UNiAl (P-62m): calculated and measured properties

Band gap
- calculated, r2SCAN: 0.00 eV
- lab: 0 eV (ZrNiAl type, a metal, no gap)